Computed values

When the reaction Si2H6* → 2 SiH3* on Ni-terminated δ-Ni2Si(100) (axes b < a < c) precovered with 2.9 PF3 per nm² (1.05 nm² cell) is calculated with rev-vdW-DF2 (remark: this method missed its lab check on clean surfaces' barriers; the layer rearranges into a higher form than its reference, and a lower one may exist; the barrier may be too high, as the path starts above the reactants' lowest state; the saddle has no imaginary mode on a rigid slab; the barrier may be too low, as DFT didn't follow the whole path; an earlier saddle may be higher), the Ea,rev (from separately adsorbed products) is 1.44 eV.
When CH₃CH₂OH* → CH₂CH₂OH* + H* on Mo(110) precovered with 10.7 CO/nm² (1.12 nm² cell) is calculated with RPBE//rev-vdW-DF2 (remark: the barrier may be too high, as the path starts above the reactants' lowest state), the Ea,rev (from separately adsorbed products) is 0.97 eV, the transition-state energy referenced to the vapour-phase reactant is 2.91 eV and the transition-state destabilisation relative to the clean surface, both energies referenced to the gas (positive = less stable) is 2.13 eV.
We ran rev-vdW-DF2 on the dissociation of N(CH₃)₂* into CH₃NCH₂* and H* on the Si-terminated NbSi₂(101̄2) surface precovered with 13.7 Si atoms/nm² (1.53 nm² cell) (remark: this method missed its lab check on clean surfaces' barriers; the surface itself rearranges; the layer rearranges into a lower form than its reference; the layer has a lower arrangement that the search missed) and found that its Ea,rev (from separately adsorbed products) is 1.30 eV.
When the reaction Si2H6* → 2 SiH3* on Ru(0001) precovered with 2.5 acac per nm² (1.59 nm² cell, acac: acetylacetonate) is calculated with r2SCAN+rVV10//rev-vdW-DF2 (remark: the same calculation in rev-vdW-DF2 missed its lab check on clean surfaces' barriers), the Ea,rev (from separately adsorbed products) is 0.89 eV.
We ran RPBE//rev-vdW-DF2 on Si₂H₆(a) → SiH₃SiH₂(a) + H(a) on Si-terminated t-WSi₂(112) predosed to a coverage of 8.0 Cl atoms/nm² (1.24 nm² cell) (remark: the surface itself rearranges; the layer rearranges into a lower form than its reference; the layer rearranges into a higher form than its reference, and a lower one may exist; the layer has a lower arrangement that the search missed; the saddle has no imaginary mode on a rigid slab; may include a further rebuilding of the surface) and found that its Ea,rev (from separately adsorbed products) is 0.10 eV.
We ran r2SCAN+rVV10//rev-vdW-DF2 on the reaction Si2H6* → 2 SiH3* on Si-terminated C54-TiSi2(111) precovered with 5.9 I per nm² (1.36 nm² cell) (remark: the same calculation in rev-vdW-DF2 missed its lab check on clean surfaces' barriers; the surface itself rearranges; the layer has a lower arrangement that the search missed; the saddle has no imaginary mode on a rigid slab; the layer rearranges into a higher form than its reference, and a lower one may exist) and found that its Ea,rev (from separately adsorbed products) is 1.72 eV.
When the reaction N2* → 2 N* on Ir(111) precovered with 7.8 NH per nm² (1.03 nm² cell) is calculated with r2SCAN+rVV10//rev-vdW-DF2 (remark: the same calculation in rev-vdW-DF2 missed its lab check on clean surfaces' barriers; the layer has a lower arrangement that the search missed; the layer rearranges into a higher form than its reference, and a lower one may exist), the Ea,rev (from separately adsorbed products) is 2.08 eV, the transition-state energy referenced to the vapour-phase reactant is 3.06 eV and the transition-state destabilisation relative to the clean surface, both energies referenced to the gas (positive = less stable) is 1.26 eV.
When the reaction MoBr3* → MoBr2* + Br* on Si-terminated Mo3Si(110) precovered with 17.7 Si per nm² (1.35 nm² cell) is calculated with rev-vdW-DF2 (remark: this method missed its lab check on clean surfaces' barriers; the surface itself rearranges; the search may have missed a lower arrangement of the layer), the Ea,rev (from separately adsorbed products) is 0.46 eV and the transition-state destabilisation relative to the clean surface, both energies referenced to the gas (positive = less stable) is 0.22 eV.
When Si₂H₆(a) → SiH₃SiH₂(a) + H(a) on Si-terminated t-MoSi₂(112) predosed to a coverage of 16.9 F atoms/nm² (1.24 nm² cell) is calculated with r2SCAN+rVV10//rev-vdW-DF2 (remark: the same calculation in rev-vdW-DF2 missed its lab check on clean surfaces' barriers; the surface itself rearranges; the layer rearranges into a higher form than its reference, and a lower one may exist; the layer has a lower arrangement that the search missed; may include a further rebuilding of the surface), the Ea,rev (from separately adsorbed products) is 0.75 eV.
We ran optB88-vdW//rev-vdW-DF2 on the reaction C2H2* → 2 CH* on Al-terminated θ-CuAl2(001) precovered with 5.5 N per nm² (1.46 nm² cell) (remark: the same calculation in rev-vdW-DF2 missed its lab check on clean surfaces' barriers; the surface itself rearranges; the barrier may be too high, as the path starts above the reactants' lowest state; the layer rearranges into a higher form than its reference, and a lower one may exist) and found that its Ea,rev (from separately adsorbed products) is 2.62 eV.
We ran optB88-vdW//rev-vdW-DF2 on SiH₃CH₃* → SiH₂CH₃* + H* on Co/Si-terminated CoSi(100) with 3.2 Me-amd per nm² (1.56 nm² cell, Me-amd: N,N'-dimethylacetamidinate) (remark: the same calculation in rev-vdW-DF2 missed its lab check on clean surfaces' barriers; the layer rearranges into a lower form than its reference; the layer has a lower arrangement that the search missed) and found that its Ea,rev (from separately adsorbed products) is 0.92 eV.
We ran r2SCAN+rVV10//rev-vdW-DF2 on the elementary step SiH₃Cl* → SiH₃* + Cl* on the Si termination of CoSi₂(111) at 5.4 nm⁻² Co precoverage (1.12 nm² cell) (remark: the same calculation in rev-vdW-DF2 missed its lab check on clean surfaces' barriers; may include the slab's own magnetism; the barrier may be too low, as DFT didn't follow the whole path) and found that its Ea,rev (from separately adsorbed products) is 1.05 eV.
We ran optB88-vdW//rev-vdW-DF2 on the reaction SiH2Cl2* → SiHCl2* + H* on Si-terminated TaSi2(10-12) precovered with 6.5 I per nm² (1.53 nm² cell) (remark: the same calculation in rev-vdW-DF2 missed its lab check on clean surfaces' barriers; the surface itself rearranges; the layer rearranges into a higher form than its reference, and a lower one may exist; an adsorbed state may be short-lived; the barrier may be too high, as the path starts above the reactants' lowest state; the search may have missed a lower arrangement of the layer) and found that its Ea,rev (from separately adsorbed products) is 1.94 eV.
We ran RPBE//rev-vdW-DF2 on the reaction Al(CH3)3* → Al(CH3)2* + CH3* on Al/Sc-terminated Al3Sc(111) precovered with 2.5 (MeCp) per nm² (2.03 nm² cell) (remark: the surface itself rearranges; the layer rearranges into a higher form than its reference, and a lower one may exist; may include a further rebuilding of the surface) and found that its Ea,rev (from separately adsorbed products) is 0.54 eV.
We ran optB88-vdW//rev-vdW-DF2 on Si₂H₆(ads) → 2 SiH₃(ads) on Rh(211) with 5.6 preadsorbed Cl atoms per nm² (1.07 nm² cell) (remark: the same calculation in rev-vdW-DF2 missed its lab check on clean surfaces' barriers; an adsorbed state may be short-lived; the path may rise further; only an estimate, as no saddle converged) and found that its Ea,rev (from separately adsorbed products) is 3.23 eV.
When the decomposition of Al(CH₃)₂Cl* to Al(CH₃)₂* + Cl* over Al/Co-terminated CoAl(110) in the presence of coadsorbed CH₃ (6.6 nm⁻²) (0.91 nm² cell) is calculated with RPBE//rev-vdW-DF2 (remark: the layer rearranges into a higher form than its reference, and a lower one may exist; an adsorbed state may be short-lived; the barrier may be too high, as the path starts above the reactants' lowest state; the saddle has no imaginary mode on a rigid slab), the Ea,rev (from separately adsorbed products) is 0.77 eV.
When the reaction H2O* + O* → 2 OH* on Ni/Si-terminated NiSi(111) precovered with 13.0 O per nm² (1.16 nm² cell) is calculated with RPBE//rev-vdW-DF2 (remark: the surface itself rearranges; the layer rearranges into a lower form than its reference; an adsorbed state may be short-lived; the layer has a lower arrangement that the search missed; may include a further rebuilding of the surface; the products may have a lower form, or attract; the top lies below the separated reactants or products), the Ea,rev (from separately adsorbed products) is -0.63 eV.
When the reaction Al(CH3)3* → Al(CH3)2* + CH3* on Al-terminated γ-TiAl(110) precovered with 4.4 N(CH3)2 per nm² (1.37 nm² cell) is calculated with RPBE//rev-vdW-DF2 (remark: the layer rearranges into a higher form than its reference, and a lower one may exist; the saddle has no imaginary mode on a rigid slab), the Ea,rev (from separately adsorbed products) is 1.35 eV.
When the elementary step SiH₂Cl₂* → SiHCl₂* + H* on the Si termination of NiSi₂(111) at 8.7 nm⁻² Cl precoverage (1.15 nm² cell) is calculated with r2SCAN+rVV10//rev-vdW-DF2 (remark: the same calculation in rev-vdW-DF2 missed its lab check on clean surfaces' barriers; the surface itself rearranges; an adsorbed state may be short-lived), the Ea,rev (from separately adsorbed products) is 1.06 eV.
We ran rev-vdW-DF2 on the surface reaction NiCl₂(ads) → NiCl(ads) + Cl(ads) on NiAl(110) (Al/Ni termination, Al precoverage 12.8 nm⁻²) (0.94 nm² cell) (remark: this method missed its lab check on clean surfaces' barriers; the surface itself rearranges) and found that its Ea,rev (from separately adsorbed products) is 0.51 eV.
We ran r2SCAN+rVV10//rev-vdW-DF2 on the dissociation of adsorbed SiH₃Cl into adsorbed SiH₂Cl and adsorbed H on the Si-terminated (011) surface of IrSi (b < a < c setting) precovered with 19.1 Ir per nm² (1.57 nm² cell) (remark: the same calculation in rev-vdW-DF2 missed its lab check on clean surfaces' barriers; an adsorbed state may be short-lived; the saddle is mainly another motion than the bond's breaking) and found that its Ea,rev (from separately adsorbed products) is 2.14 eV.
When SiH₃Cl* → SiH₃* + Cl* on CsCl-type RuSi(110), Ru/Si termination, 3.1 PF₃ per nm² precoverage (0.97 nm² cell) is calculated with rev-vdW-DF2 (remark: this method missed its lab check on clean surfaces' barriers; the barrier may be too high, as the path starts above the reactants' lowest state), the Ea,rev (from separately adsorbed products) is 0.53 eV, the transition-state energy referenced to the vapour-phase reactant is -0.63 eV and the transition-state destabilisation relative to the clean surface, both energies referenced to the gas (positive = less stable) is 0.26 eV.
We ran optB88-vdW//rev-vdW-DF2 on the dissociation of adsorbed Si₃H₈ into adsorbed SiH₃SiH₂SiH₂ and adsorbed H on the Si-terminated (011) surface of PtSi (b < a < c setting) precovered with 5.1 F per nm² (1.58 nm² cell) (remark: the same calculation in rev-vdW-DF2 missed its lab check on clean surfaces' barriers) and found that its Ea,rev (from separately adsorbed products) is 0.35 eV.
We ran r2SCAN+rVV10//rev-vdW-DF2 on the dissociation of CH₃CH(CH₂)CH₃* into CH₃C(CH₂)CH₃* and H* on the Al-terminated Al₃Ta(110) surface precovered with 17.2 Al atoms/nm² (1.4 nm² cell) (remark: the same calculation in rev-vdW-DF2 missed its lab check on clean surfaces' barriers) and found that its Ea,rev (from separately adsorbed products) is 0.76 eV.